Computed values

When aqueous [Ti(C3H2O4)2(OH)(H2O)]⁻ (octahedral, singlet, ligand bound by 4 carboxyl O; ligand, in any protonation state: malonate) is calculated with B3LYP-D4/C-PCM with 12 explicit outer waters, the mean bond length from Ti to the ligand's carboxyl O is 1.980 Å, the mean bond length from Ti to hydroxide is 1.780 Å, the mean bond length from Ti to water is 2.068 Å, the number of hydrogen bonds donated to the outer waters is 3 and the number of hydrogen bonds accepted from the outer waters is 7.